Calculated properties

HfC (space group Fm-3m), Y migration by the vacancy mechanism, on Hf's site, paired with a vacancy of Hf by PBEsol on r²SCAN geometries (remark: the same calculation in r2SCAN missed its lab check; a lower path may be missing) => extrinsic diffusion activation energy (fixed vacancy concentration) 4.38 eV
magnesium aluminum oxide MgAl2O4 (space group Fd-3m, #227), spinel structure, in tension along [100], other stresses relaxed by r2SCAN (remark: past the first instability in r2SCAN) => volume change at 17.5% tensile strain 7.3 %, volume change at 20% tensile strain 8.9 %, volume change at 22.5% tensile strain 10.5 %, volume change at 25% tensile strain 12.4 %, volume change at 27.5% tensile strain 14.2 %